| compound | space group | system | method | remark | result |
|---|---|---|---|---|---|
| Cs$_{2}$KRbAu$_{2}$P$_{2}$ | Pm | - | DFT-PBEsol | - | cell volume per atom 31.3 Å³ per atom |
| YScSn | P4/nmm | - | DFT-PBEsol | - | single-crystal elastic constant C33 160.2 GPa; single-crystal elastic constant C44 37.15 GPa; unscreened plasma energy averaged over polarisation directions 2.266 eV; ħω_p,ab 2.318 eV; intraband plasma frequency ω$_{p}$ (E ∥ c) 2.156 eV; direction-averaged ρλ 23.67 10⁻¹⁶ Ω m² |
| MgCd5S6 | Cm | - | DFT (r2SCAN) | - | smallest first-neighbour distance of cadmium 2.538 Å; longest Cd–X distance (X = first-shell neighbor) 2.552 Å |
| Mn$_{2}$Fe$_{2}$Ni | I4mm | +1% strain along [001], no Poisson relaxation | DFT-PBEsol | doubtful; without LO-TO splitting | top zone-centre optical mode 306 cm^-1 |
| Al$_{6}$P$_{2}$AsSb$_{3}$ | P3m1 | +3% biaxial strain parallel to (11$\bar{2}$0) | hybrid DFT (HSE06) | - | computed direct band gap 0.701 eV; elastic strain energy 19.87 meV/atom; average in-plane stress (σ$_{xx}$ + σ$_{yy}$)/2 (tensile > 0) 4.027 GPa |
| BGaAl$_{3}$As$_{5}$ | Imm2 | - | DFT (LDA) | - | formation energy from the elements -0.24 eV atom⁻¹ |
| MnRuZn$_{4}$ | P4/mmm | - | WC | - | average DOS within approximately ±0.2 eV of the Fermi level 0.611 states/eV per atom; degree of spin polarisation around E$_{F}$ -17.29 %; maximum local spin moment 2.599 Bohr magnetons |
| In$_{3}$Ga$_{2}$As$_{4}$Sb | R3m | - | r²SCAN+rVV10 | doubtful: it includes the strain energy of another functional's geometry | formation energy from the elements -0.29 eV atom⁻¹ |
| ZnHgSe$_{2}$ | Cm | - | DFT (LDA) | - | cell volume per atom 24.8 Å³ per atom |
| LiTaIrGa | F$\bar{4}$3m | - | DFT-PBEsol | - | single-crystal elastic constant C44 139.2 GPa; ν$_{VRH}$ 0.295; polycrystalline longitudinal sound velocity 4.900 km/s; transverse elastic wave velocity in the polycrystal 2.641 km/s; θ$_{D}$ from the mean sound velocity 363.2 K |
| LaOsSi$_{3}$ | I4mm | -2% biaxial strain parallel to (001) | DFT (r2SCAN) | - | unit cell dimension a 4.197 Å; cell parameter along the c axis 10.15 Å; density 7.677 g/cm^3; mean nearest-neighbor separation 2.508 Å; smallest first-neighbour distance of osmium 2.366 Å; longest Os–X distance (X = first-shell neighbor) 2.374 Å |
| BaCdBO$_{3}$F | P$\bar{6}$ | lattice parameters set to BaZnBO$_{3}$F values | DFT (r2SCAN) | - | static dielectric constant 12.0 |